Computed values

ScCr6Ge6 (P6/mmm), (10-11) facet, 7.6-Å-thick slab | r2SCAN+rVV10 (remark: doubtful: the cells may be in different spin or electronic states, so their differences needn't come from the stated change) | DOS near EF (about ±0.2 eV) 0.577 states/eV per atom
Mg7InSn2 (I4/mmm) | hybrid DFT (HSE06) | DOS near EF (about ±0.2 eV) 0.177 states/eV per atom